First-principles data

Mg2ScCu in C2/m by HSE12s → electronic DOS in a window of about ±0.4 eV centered on the Fermi energy 0.561 states/eV per atom
L12 Co$_{3}$Ta in Pm$\bar{3}$m, No. 221 by BEEF-vdW → electronic DOS in a window of about ±0.4 eV centered on the Fermi energy 1.107 states/eV per atom
HgNaSe in C2/m, No. 12, neutral mercury-site vacancy ($\mathrm{V_{Hg}}$), periodic cell with 24 atoms by r2SCAN meta-GGA (remark: doubtful: the cell, or its vacuum, may be too small for this result) → calculated widest gap in the density of states around E$_{F}$ 1.752 eV, calculated E$_{gap}$ (HOMO-LUMO) 1.752 eV
Zn$_{2}$HgCdTe$_{2}$Se$_{2}$ in Pm, No. 6 by HSE06 hybrid DFT (remark: doubtful: it includes the strain energy of another functional's geometry) → ΔE$_{mix}$ vs. Pm CdHgZn$_{2}$Te$_{4}$ and Pm CdHgZn$_{2}$Se$_{4}$ 12.70 meV atom⁻¹